crystal	case	method	remark	²⁹Si Fermi contact term [MHz]	anisotropic ²⁹Si hyperfine constant b (A∥ = a + 2b) [MHz]
Si	complex of interstitial vanadium and substitutional Au, charge +1, spin 1/2, about C2v symmetry, nucleus: Si with 4 Si at 2.36 to 2.37 Å, 7.07 Å from the atom with the most spin, mean of 2 alike	r2SCAN on HSE06 geometries	the ground state is unsure; may be spin-contaminated; the isotropic part lacks core polarization	27.7	4.39
4H-SiC	Ag_Si center, 4H polytype, charge 0, spin 3/2, on the hexagonal site of Si, about C3v symmetry, nucleus: Si with 4 C at 1.85 to 1.89 Å, 3.13 Å from the atom with the most spin, mean of 3 alike	r2SCAN on HSE06 geometries	the isotropic part lacks core polarization	4.74	-0.31